Simulation summary

When TaBeB (P-6m2) is calculated with G0W0@r2SCAN (remark: a lower bound), the lifetime of holes at 2 eV by G0W0 is 32.9 fs and the inelastic mean free path of holes at 2 eV by G0W0 is 16.9 nm.